Calculated properties

## InReO$_{4}$ (space group I4$_{1}$md, tetragonal)
r²SCAN results
magnetic moment: 0.0 μ_B/atom

## gamma-GaSe
vdW-DF-cx results
magnetic moment: 0.0 μ_B/atom

## BaLaCu$_{2}$O$_{4}$ (space group Cmmm, orthorhombic)
HSE results
magnetic moment: 0.0 μ_B/atom

## V$_{2}$NiCu (space group P4$_{2}$/mmc, tetragonal)
r²SCAN results
magnetic moment: 0.0 μ_B/atom

## LaLuMgIn (space group F$\bar{4}$3m, cubic)
r²SCAN results
magnetic moment: 0.0 μ_B/atom

## Be2SiC2 (space group P63mc)
r2SCANh results
magnetic moment: 0.0 μ_B/atom

## SnNb$_{2}$O$_{7}$ (space group Cc, monoclinic)
r2SCAN+rVV10 results
magnetic moment: 0.0 μ_B/atom

## CaYH$_{4}$ (space group P4/mmm, tetragonal)
r²SCAN results
magnetic moment: 0.0 μ_B/atom

## YOsO$_{4}$ (space group P2$_{1}$/c, monoclinic)
HSE results
magnetic moment: 0.0 μ_B/atom

## Rb$_{2}$AuBi (space group Cmcm, orthorhombic)
r²SCAN results
magnetic moment: 0.0 μ_B/atom

## K$_{2}$CoO$_{3}$ (space group Cmme, orthorhombic)
r²SCAN results
magnetic moment: 0.0 μ_B/atom

## LiCdIn$_{3}$Bi$_{4}$ (space group P$\bar{4}$3m, cubic)
r2SCAN+rVV10 results
magnetic moment: 0.0 μ_B/atom